DFT-PBEsol predicts that Ni2AgSn (P63/mmc) (on the lattice of Ni2InSn) has a resistivity ρ at 300 K of 12.6 uOhm cm. DFT-PBEsol predicts that InGa2N3 (I-4m2) (+3% uniaxial strain along [001]) has a calculated VBM–CBM gap of 0.58 eV. r2SCAN+rVV10 predicts that SnSi2P3 (#1) has a Si–neighbour distance averaged over the 3 closest atoms of 2.264 Å. DFT-r2SCAN predicts that rhombohedral perovskite lanthanum aluminium oxide (-1.5% biaxial strain in the (0001) plane) has an ε_⊥ (normal to the (0001) plane) of 0.684 %.